Within r2SCAN meta-GGA, Rb₂LiAlH₆ (P3̄m1) is found to have an energy of formation of -0.36 eV/atom.
BaMnO(PO₄) (C2/m) was studied in r2SCAN+U, where its energy of formation equals -2.66 eV/atom.
Within r2SCAN+U, KPdCrF₆ (Pmmm) is found to have an energy of formation of -2.50 eV/atom.
YNiRuSi₂ (I4̄m2) was studied in r2SCAN meta-GGA, where its energy of formation equals -0.91 eV/atom.